## gaseous WOCl4(OMe2)⁺, doublet, cation of: tetrachloro(dimethyl ether)oxotungsten
ωB97X-D3(BJ) results
smallest tungsten–oxygen internuclear separation (central atom to ligand): 1.657 angstrom
longest W–O distance from the central atom to a ligand: 2.314 angstrom
smallest tungsten–chlorine internuclear separation (central atom to ligand): 2.217 angstrom
longest W–Cl distance from the central atom to a ligand: 2.413 angstrom
Cl-W-Cl bond angle (min.): 63 degrees
largest Cl–W–Cl bond angle: 154 degrees

## gaseous WO(OH)2⁺, doublet, cation of: dihydroxooxotungsten
ωB97X-D3(BJ) results
smallest tungsten–oxygen internuclear separation (central atom to ligand): 1.661 angstrom
longest W–O distance from the central atom to a ligand: 1.812 angstrom
O-W-O bond angle (min.): 115 degrees
largest O–W–O bond angle: 123 degrees

## gaseous W(OMe)3, name: trimethoxotungsten
ωB97X-D3(BJ) results
smallest tungsten–oxygen internuclear separation (central atom to ligand): 1.830 angstrom
longest W–O distance from the central atom to a ligand: 1.878 angstrom
O-W-O bond angle (min.): 108 degrees
largest O–W–O bond angle: 144 degrees

## gaseous WO2H(OiPr)⁻, doublet, anion of: hydrido(isopropoxo)dioxotungsten
ωB97X-D3(BJ) results
smallest tungsten–oxygen internuclear separation (central atom to ligand): 1.745 angstrom
longest W–O distance from the central atom to a ligand: 1.980 angstrom
W(center)–H(ligand) distance: 1.758 angstrom
minimum H-W-O angle: 87 degrees
largest hydrogen–tungsten–oxygen bond angle: 111 degrees
O-W-O bond angle (min.): 113 degrees